Computed values

r2SCAN predicts that Mg$_{2}$Pd$_{9}$Sn in P4/mmm has a palladium 4d occupation number per atom of 9.4, an E$_{F}$-referenced center of mass of the occupied Pd 4d partial DOS of -2.58 eV, a tin 5s occupation number per atom of 1.4, an E$_{F}$-referenced center of mass of the occupied Sn 5s partial DOS of -7.48 eV, a tin 5p occupation number per atom of 2.4 and an E$_{F}$-referenced center of mass of the occupied Sn 5p partial DOS of -4.26 eV.

r2SCAN predicts that Na$_{4}$Ga$_{3}$Ge$_{3}$O$_{12}$I sodalite has a germanium 4p occupation number per atom of 1.0, a Ge 4p-band center vs. VBM (occupied states) of -3.91 eV, an oxygen 2p occupation number per atom of 5.1, an O 2p-band center vs. VBM (occupied states) of -2.28 eV, an iodine 5p occupation number per atom of 5.7 and an I 5p-band center vs. VBM (occupied states) of -0.03 eV.

r2SCAN predicts that ScHf$_{2}$Cu$_{4}$Ge$_{4}$ in Immm has a scandium 3d occupation number per atom of 2.0, an E$_{F}$-referenced center of mass of the occupied Sc 3d partial DOS of -2.39 eV, a hafnium 5d occupation number per atom of 3.2, an E$_{F}$-referenced center of mass of the occupied Hf 5d partial DOS of -3.20 eV, a copper 3d occupation number per atom of 9.7 and an E$_{F}$-referenced center of mass of the occupied Cu 3d partial DOS of -4.17 eV.

r2SCAN+U+rVV10 gives CsZnVCl6 in C2 a cesium 5p occupation number per atom of 6.0, a Cs 5p-band center vs. VBM (occupied states) of -6.85 eV, a zinc 3d occupation number per atom of 10, a Zn 3d-band center vs. VBM (occupied states) of -5.51 eV, a vanadium 3d occupation number per atom of 3.4 and a V 3d-band center vs. VBM (occupied states) of -1.75 eV.

r2SCAN+rVV10 predicts that Y$_{2}$ScIn$_{3}$Te$_{6}$ in C2/m has a tellurium 5s occupation number per atom of 1.7, an E$_{F}$-referenced center of mass of the occupied Te 5s partial DOS of -12.03 eV, a tellurium 5p occupation number per atom of 4.6 and an E$_{F}$-referenced center of mass of the occupied Te 5p partial DOS of -3.58 eV.

r2SCAN gives MgGa$_{2}$Al$_{2}$ in I4/mmm a gallium 4s occupation number per atom of 1.1, an E$_{F}$-referenced center of mass of the occupied Ga 4s partial DOS of -7.32 eV, a gallium 4p occupation number per atom of 2.7, an E$_{F}$-referenced center of mass of the occupied Ga 4p partial DOS of -3.67 eV, an aluminum 3p occupation number per atom of 2.1 and an E$_{F}$-referenced center of mass of the occupied Al 3p partial DOS of -4.57 eV.

r2SCAN predicts that Ag$_{3}$Zn$_{2}$Al in Cmmm has a silver 4d occupation number per atom of 9.8, an E$_{F}$-referenced center of mass of the occupied Ag 4d partial DOS of -5.77 eV, a zinc 3d occupation number per atom of 10, an E$_{F}$-referenced center of mass of the occupied Zn 3d partial DOS of -8.01 eV, an aluminum 3p occupation number per atom of 2.9 and an E$_{F}$-referenced center of mass of the occupied Al 3p partial DOS of -3.92 eV.

r2SCAN+rVV10 predicts that C$_{16}$H$_{20}$Gd$_{2}$O$_{20}$S$_{2}$ in P$\bar{1}$ has a carbon 2p occupation number per atom of 2.6, a C 2p-band center vs. VBM (occupied states) of -4.38 eV, an oxygen 2p occupation number per atom of 4.8, an O 2p-band center vs. VBM (occupied states) of -3.41 eV, a sulfur 3p occupation number per atom of 1.5 and a S 3p-band center vs. VBM (occupied states) of -6.61 eV.